Ag₂Mg, thin film exposing the (001) face, t_film ≈ 10 Å, surface ∥ parent {0001}_hex, Al replacing the outermost Ag
functional: PBE
density of states within about 0.2 eV of the Fermi energy: 0.289 states/eV per atom

AlIr (R-3m), (11-20) surface, film thickness 7.0 Å
functional: PBE+SOC
remark: doubtful
density of states within about 0.2 eV of the Fermi energy: 0.683 states/eV per atom

Cr3S4-type tricobalt tetraselenide, (001) surface, film thickness 15.8 Å
functional: LDA
density of states within about 0.2 eV of the Fermi energy: 0.947 states/eV per atom
spin polarisation near the Fermi level: -2.85 %
largest local magnetic moment (spin contribution): 0.253 Bohr magnetons

AgCuIn₄, thin film exposing the (100) face, t ≈ 10 Å, outermost In atoms replaced with Pd
functional: r2SCAN
remark: doubtful
density of states within about 0.2 eV of the Fermi energy: 0.280 states/eV per atom

CuFe₂Ni (P4/mmm)
functional: PBE
density of states within about 0.2 eV of the Fermi energy: 0.747 states/eV per atom
average band velocity magnitude at EF: 3.772 10⁵ m/s
spin polarisation near the Fermi level: -52.41 %
largest local magnetic moment (spin contribution): 2.642 Bohr magnetons

AlCu (Pmmn)
functional: PBE+D4
density of states within about 0.2 eV of the Fermi energy: 0.253 states/eV per atom
average band velocity magnitude at EF: 8.416 10⁵ m/s

MnCo (P-6m2), (11-20) surface, 8.5 Å film
functional: PBEsol
remark: doubtful
density of states within about 0.2 eV of the Fermi energy: 1.938 states/eV per atom

B2 CoSi
functional: r2SCAN
density of states within about 0.2 eV of the Fermi energy: 0.259 states/eV per atom
average band velocity magnitude at EF: 4.701 10⁵ m/s
spin polarisation near the Fermi level: -28.61 %
largest local magnetic moment (spin contribution): 0.988 Bohr magnetons

Ru3NiPt2Al6 (Cmmm), (010) surface, 6.4 Å film
functional: r2SCAN
remark: doubtful
density of states within about 0.2 eV of the Fermi energy: 0.422 states/eV per atom

ordered Zr₀.₆Ti₀.₄N (C2/m), (100) surface, film thickness 10.6 Å
functional: PBE
density of states within about 0.2 eV of the Fermi energy: 0.450 states/eV per atom

BaSi (barium monosilicide) (Cmcm), (001) surface, film thickness 12.5 Å
functional: PBE
density of states within about 0.2 eV of the Fermi energy: 0.436 states/eV per atom

Al₂CuNi (P4/mmm)
functional: PBEsol
density of states within about 0.2 eV of the Fermi energy: 0.225 states/eV per atom
average band velocity magnitude at EF: 8.790 10⁵ m/s

Si₂Sn (I4/mmm), (110) surface, film thickness 4.7 Å
functional: PBEsol
remark: doubtful: the k-mesh, or the interpolation on it, may be too coarse
density of states within about 0.2 eV of the Fermi energy: 0.530 states/eV per atom

CN₂Ti₃ (Immm), (010) surface, film thickness 8.5 Å
functional: LDA
density of states within about 0.2 eV of the Fermi energy: 0.310 states/eV per atom

CGeSi₂ (P3m1)
functional: PBE
density of states within about 0.2 eV of the Fermi energy: 0.236 states/eV per atom
average band velocity magnitude at EF: 4.896 10⁵ m/s

B₄Fe₂Mo (Immm), (001) surface, film thickness 12.5 Å
functional: r2SCAN
density of states within about 0.2 eV of the Fermi energy: 0.356 states/eV per atom
spin polarisation near the Fermi level: -38.89 %
largest local magnetic moment (spin contribution): 2.094 Bohr magnetons

Ag₂CuSn (Pmn2₁)
functional: optB88-vdW
density of states within about 0.2 eV of the Fermi energy: 0.266 states/eV per atom

N₃NbTi₂ (I4/mmm), (001) surface, film thickness 12.8 Å
functional: PBE
density of states within about 0.2 eV of the Fermi energy: 0.461 states/eV per atom

Ta4NbC5 (C2/m), (100) surface, 18.3 Å film
functional: r2SCAN
density of states within about 0.2 eV of the Fermi energy: 0.275 states/eV per atom

orthorhombic tungsten phosphide, (001) surface, film thickness 12.5 Å
functional: r²SCAN+rVV10
density of states within about 0.2 eV of the Fermi energy: 0.492 states/eV per atom

fcc zinc, (001) surface, film thickness 7.7 Å
functional: PBEsol
remark: doubtful: the k-mesh, or the interpolation on it, may be too coarse
density of states within about 0.2 eV of the Fermi energy: 0.314 states/eV per atom

CGe₂Si₃ (P3m1), (11-20) surface, film thickness 9.1 Å
functional: PBEsol
density of states within about 0.2 eV of the Fermi energy: 0.166 states/eV per atom

L10 NiFe (P4/mmm), (110) surface, 7.1 Å film
functional: LDA
density of states within about 0.2 eV of the Fermi energy: 1.164 states/eV per atom
largest local magnetic moment (spin contribution): 2.859 Bohr magnetons

Ag₃In, thin film exposing the (10-10) face, t ≈ 8 Å, outermost In atoms replaced with Au
functional: WC
remark: doubtful
density of states within about 0.2 eV of the Fermi energy: 0.320 states/eV per atom

gamma′-AlCu₃
functional: r2SCAN
density of states within about 0.2 eV of the Fermi energy: 0.307 states/eV per atom

bcc iron, (001) surface, film thickness 5.6 Å
functional: WC
density of states within about 0.2 eV of the Fermi energy: 1.514 states/eV per atom
spin polarisation near the Fermi level: -52.10 %
largest local magnetic moment (spin contribution): 2.860 Bohr magnetons

rutile tungsten dioxide, (110) surface, film thickness 14.0 Å
functional: PBE
density of states within about 0.2 eV of the Fermi energy: 0.329 states/eV per atom

CoFe (Cmmm), (100) surface, film thickness 6.9 Å
functional: WC
density of states within about 0.2 eV of the Fermi energy: 1.078 states/eV per atom
spin polarisation near the Fermi level: -73.71 %
largest local magnetic moment (spin contribution): 2.843 Bohr magnetons

Al₂Ti, thin film exposing the (010) face, film thickness ~12 Å
functional: r2SCAN
density of states within about 0.2 eV of the Fermi energy: 0.427 states/eV per atom

As₃Mg₂Sn₂ (R3m), (11-20) surface, film thickness 6.1 Å
functional: LDA
density of states within about 0.2 eV of the Fermi energy: 0.267 states/eV per atom

1T-LiTiS2 (P-3m1), (10-10) surface, 5.9 Å film
functional: PBE
density of states within about 0.2 eV of the Fermi energy: 0.769 states/eV per atom

Mo₂Nb (Fmmm)
functional: PBE
density of states within about 0.2 eV of the Fermi energy: 0.540 states/eV per atom
average band velocity magnitude at EF: 7.947 10⁵ m/s